Simulation summary

r2SCAN gives Ti2PdC (R-3m) a reflectance dip wavelength of 580 nm and a dip reflectivity R_dip of 42 %.

r2SCAN predicts that CaCu2Ga (R-3m) has a reflectance dip wavelength of 480 nm and a dip reflectivity R_dip of 43 %.

r2SCAN gives V2Ru5Ir (Cm) a reflectance dip wavelength of 670 nm and a dip reflectivity R_dip of 65 %.

r2SCAN gives IrMg8 (I4/mmm) a reflectance dip wavelength of 620 nm and a dip reflectivity R_dip of 69 %.

r2SCAN gives TaV5Mo4 (P4/mmm) a reflectance dip wavelength of 420 nm and a dip reflectivity R_dip of 54 %.

r2SCAN gives Ag2Ca2In (P4/mbm) a reflectance dip wavelength of 600 nm and a dip reflectivity R_dip of 60 %.

r2SCAN gives Ca2Cu3Ge4Pd (P-4m2) a reflectance dip wavelength of 430 nm and a dip reflectivity R_dip of 29 %.

r2SCAN predicts that Cd2Cs (Imma) has a reflectance dip wavelength of 740 nm and a dip reflectivity R_dip of 40 %.

r2SCAN gives Hf2PdPt3 (P4mm) a reflectance dip wavelength of 510 nm and a dip reflectivity R_dip of 37 %.

r2SCAN gives AlIrRhZr (F-43m) a reflectance dip wavelength of 500 nm and a dip reflectivity R_dip of 32 %.

r2SCAN predicts that Cu2Si4Y3 (C2/m) has a reflectance dip wavelength of 410 nm and a dip reflectivity R_dip of 39 %.

r2SCAN predicts that MnNb2Si3 (P6_3/mmc) has a reflectance dip wavelength of 570 nm and a dip reflectivity R_dip of 50 %.

r2SCAN predicts that CuMg2Ni (P4/mmm) has a reflectance dip wavelength of 620 nm and a dip reflectivity R_dip of 60 %.

r2SCAN+U predicts that Sr2MnPtO6 (I4/m) has a reflectance dip wavelength of 430 nm and a dip reflectivity R_dip of 18 %.

r2SCAN gives CuLa2Zn (P4/mmm) a reflectance dip wavelength of 660 nm and a dip reflectivity R_dip of 55 %.

r2SCAN predicts that Ca2Pt4Sb3Zn (P-4m2) has a reflectance dip wavelength of 420 nm and a dip reflectivity R_dip of 36 %.